DFT results

adatom on Co(0001), reaction Co(CH3COO)* + CH3COOH(g) → Co(CH3COO)2* + 0.5 H2(g) at the added Co atom (originally bonded to 3 Co), 1.31 nm² surface cell / rev-vdW-DF2//r2SCAN+rVV10 (remark: not checked against measurements) / reaction energy of the ligand's uptake: -1.12 eV
bare tungsten(110), Mo(CO)6 adsorbed on a full inhibitor layer of butanal (bound by butanal → C4H7O* + ½ H2; 4.0 per nm²), 1.48 nm² supercell / transition-state theory on optB88-vdW//r2SCAN+rVV10 (remark: not checked against measurements; with estimated vibrations) / log10 of the rate constant of molecular desorption in s⁻¹ (150 °C): 11.5 / log10 of the rate constant of molecular desorption in s⁻¹ (250 °C): 12.5 / log10 of the rate constant of molecular desorption in s⁻¹ (350 °C): 13.1
Si substituting for Ni at the coincidence interface of Si-terminated NiSi2(111) with Ta-terminated WC-type TaN(0001), one antisite atom per 0.88 nm², 7:12 coincidence of surface cells, 10.9° rotation, TaN strained by -1% and -1% / GGA-PBEsol (remark: not checked against measurements; an idealized interface, with no sites tried inside the TaN) / segregation energy from a substitutional site in bulk NiSi2 (negative if bound) (most stable site): -1.08 eV
Ru(0001), with a quarter layer of O in hcp hollows (2×2), N atom (bonded to 2 C and Al; one of 3 alike) of intact adsorbed Al(NMe2)3, coverage 0.99 per nm² / PBEsol ΔSCF on r2SCAN+rVV10 geometries (remark: its lab check passed, but had no case like this) / core-level N 1s binding energy (from the Fermi level, calibrated to one measured line): 397.81 eV
amorphous oxide with a metal composition of In:Ga:Zn = 1:1:4, Zn atom (neighbours O at 1.93, 2.01 and 2.02 Å; H at 1.68 and 1.99 Å; nearest metal Zn at 2.65 Å; 1.68 Å from the defect) at an O vacancy holding two H (charge +1; as two H on metals; the missing O was bonded to 1 In and 3 Zn; nearest metals Zn at 1.8 Å, Zn at 1.9 Å, Zn at 2.1 Å, In at 2.6 Å and Ga at 3.2 Å) / r²SCAN (remark: a learned potential made the glass; this form is never the stable one in HSE06) / net s spin on the atom (in its PAW sphere): 0.000 electrons / net p spin on the atom (in its PAW sphere): 0.010 electrons / net d spin on the atom (in its PAW sphere): 0.046 electrons
amorphous In-Ga-Zn oxide (In:Ga:Zn = 4:2:3), O atom (bonded to 3 In at 2.06 to 2.11 Å), defect-free, quenched sample 6 / r²SCAN (remark: such values missed their lab check; a learned potential made the glass) / quadrupole coupling C_Q of ¹⁷O: 4.56 MHz / field-gradient asymmetry η: 0.43
RuAl (No. 221), random substitution of aluminum by ruthenium, concentration 6% on the aluminum sublattice, 2.8 per 100 sites overall / GGA-PBEsol / typical distance from Al to the nearest Al: 2.95 Å / typical distance from Al to the nearest Ru: 2.57 Å / typical distance from Ru to the nearest Ru: 2.95 Å
(1̄11) surface of monoclinic ZrO₂, bare at first, then loaded with 1.5 HCl per nm², reaction HCl(g) → HCl(surface, split or whole), 1.33 nm² surface cell / rev-vdW-DF2//r2SCAN+rVV10 (remark: not checked against measurements) / mean reaction energy (from zero up to this coverage): -1.86 eV / mean reaction energy (from 0.8 per nm² up to this coverage): -1.85 eV